Calculated properties

crystal & space group & case & method & remark & result & lab value \\
\hline
Zr$_{4}$CoPd & #123 & - & rev-vdW-DF2 & - & density of states within about 0.2 eV of the Fermi level 0.910 states/eV per atom; spin polarisation near the Fermi level -7.82 %; largest spin moment on one atom 0.434 μB & - \\
MgZn$_{7}$O$_{8}$ & #156 & - & DD-r2SCANH & - & calculated smallest direct gap 3.813 eV & - \\
SrCuCl$_{4}$ & #140 & - & DFT (LDA) & not the ground state; doubtful & energy of formation -1.85 eV per atom & - \\
Mg$_{3}$InAlS$_{6}$ & #160 & - & rVV10 & - & mean electron mass 0.28 electron masses & - \\
strontium hexafluoroplumbate (SrPbF$_{6}$) & #225 & - & TPSS & doubtful: it includes the strain energy of another functional's geometry & energy of formation -2.74 eV per atom & - \\
MoPd$_{4}$ & #166 & ε$_{biax}$ = -1.5% in the (0001) plane & DFT-HSE06 & - & calculated band gap 0.00 eV & - \\
Ti$_{4}$S$_{5}$Te$_{3}$ & #156 & - & r2SCAN+rVV10 & - & lattice constant a 3.530 Å; lattice constant c 25.07 Å; density 4.509 g/cm³; mean distance to the nearest neighbour 2.536 Å & - \\
L12 Mn$_{3}$Ge & - & - & SCAN+rVV10 & - & net moment 2.19 μB per atom & Mn3Ge (D0_22, I4/mmm): saturation moment per atom 0.23 μB (298 K, composition Mn3.4Ge) \\
MgCd$_{3}$Te$_{3}$S & #8 & - & r2SCAN+D3(BJ)-ATM & doubtful: it includes the strain energy of another functional's geometry & energy of formation -0.74 eV per atom & - \\
MgIn$_{2}$ZrN$_{4}$ & #121 & - & DFT-PBEsol & - & lowest optical phonon at the zone centre (negative if imaginary) 128.2 cm⁻¹; mean electronic relative permittivity 6.708; long-wavelength refractive index (mean over directions) 2.590 & - \\
Bi1 Cl6 Li2 Rb1 & #148 & - & DFT (LDA) & doubtful: it includes the strain energy of another functional's geometry & energy of formation -1.69 eV per atom & - \\
Sr$_{2}$LaTaO$_{6}$ & #12 & - & mBJ & - & calculated band gap 5.04 eV & - \\